Formula	System	Functional	Remark	Substitution energy (N taken from gaseous NH3 minus 3/2 H2, Mo returned to solid Mo) [eV]
substitutional N at the Mo site 4.6 Å below the Mo/Si-terminated (110) surface of tetragonal MoSi2	N relaxes off the site	r2SCAN+rVV10 on rescaled rev-vdW-DF2 geometries	the same calculation in rev-vdW-DF2 missed its lab check on pure metals	5.45